| Compound | Space group | Case | Functional | Remark | Result |
|---|---|---|---|---|---|
| Ru4Ir3RhCo2 | C2 | - | GGA-PBEsol | - | lattice parameter along the a axis 4.570 angstrom; lattice parameter b 13.15 angstrom; unit cell dimension c 4.570 angstrom; calculated density 15.37 g/cm3; average nearest-neighbor distance 2.533 angstrom; β angle of the conventional unit cell 109.0 deg |
| CdHgZn2Se4 | Pm | - | SevenNet-l3i5+D3(BJ) (machine-learned potential) | - | V/N 26 A^3/atom |
| Pr3Sn | Pm-3m | - | HSE06 hybrid DFT | - | density of states N(E) averaged over approximately EF ± 0.2 eV 0.685 states/eV per atom; degree of spin polarisation around EF 12.23 %; maximum local spin moment 2.488 μ_B |
| IrAlO4 | Pmmm | Pmmm ordering, 50% unlike pairs | GGA-PBEsol | - | calculated energy band gap 0.0 eV |
| Ti5Ga2N3 | R-3m | 2 GPa | r2SCAN meta-GGA | - | density of states N(E) averaged over approximately EF ± 0.2 eV 0.500 states/eV per atom |
| Ir3Fe3Cu2 | Cmmm | - | PBEsol+DMFT | - | largest long-lived d-shell local moment in the paramagnetic state 2.352 μ_B; max. instantaneous d moment 2.634 μ_B |
| Ba2CaUO6 | Fm-3m | - | HSE06 hybrid DFT | - | calculated minimum direct band gap 4.242 eV; hole effective mass (harmonic mean over directions) 1.773 m₀ |
| HfTiTe4 | Imma | - | r2SCAN+rVV10 | doubtful: it includes the strain energy of another functional's geometry | formation energy -0.9 eV per atom |
| BaIrBi2 | Cmcm | - | HSE06 hybrid DFT | - | calculated energy band gap 0.0 eV |
| CaAuAs | P-62m | - | PBEsol+D3(BJ) | doubtful | density of states N(E) averaged over approximately EF ± 0.2 eV 0.075 states/eV per atom |
| MnNiGe | P63/mmc | up-down-up-down spin configuration | r2SCAN meta-GGA | - | net magnetization 0.0 μB per atom |
| Ta2Mn3Au | P63/mmc | - | r2SCAN meta-GGA | - | density of states N(E) averaged over approximately EF ± 0.4 eV 0.838 states/eV per atom; arithmetic mean of the Voigt and Reuss shear moduli 103.0 GPa; Young's modulus (Voigt–Reuss–Hill average) 272.8 GPa; c11 417.9 GPa; c12 175.2 GPa; c13 190.3 GPa |
| GaBP2 | P-4m2 | - | MACE-MPA-0 (machine-learned potential) | - | formation energy -0.2 eV per atom |
| HfPdFeGa | F-43m | - | rMS-RPBEl | not the ground state | net magnetization 0.3 μB per atom |
| GaBiTe2 | R-3m | - | GAM | - | hole effective mass (harmonic mean over directions) 0.155 m₀ |
| La2Bi | I4/mmm | - | MACE-MPA-0 (machine-learned potential) | - | V/N 34 A^3/atom |
| Y3Rh2Pt | P4/mmm | - | WC | doubtful | density of states N(E) averaged over approximately EF ± 0.2 eV 0.430 states/eV per atom |
| TiSnPtS6 | R3 | - | r2SCAN+D3(BJ) | - | formation energy -0.8 eV per atom |
| Co3Ni3Pd2 | Pmmm | - | GGA-PBEsol | - | density of states N(E) averaged over approximately EF ± 0.2 eV 1.270 states/eV per atom; degree of spin polarisation around EF -76.77 %; maximum local spin moment 1.834 μ_B |
| Co2Sn3 | P-4c2 | -1% biaxial strain parallel to (001) | GGA-PBEsol | - | density of states N(E) averaged over approximately EF ± 0.4 eV 0.722 states/eV per atom; average in-plane normal stress (+ tensile, − compressive) -2.142 GPa |
| Rh2Mg2Sn | P-3m1 | - | vdW-DF3-opt1 | - | formation energy -0.4 eV per atom |
| MgPbSn2Te4 | P2/m | - | GGA-PBEsol | - | V/N 31 A^3/atom |
| Sc3Au2Ga | P4/mmm | - | r2SCAN meta-GGA | - | V/N 19 A^3/atom |
| VSn2S2Te2Se2 | C2/m | - | DFT-LDA | - | net magnetization 0.1 μB per atom |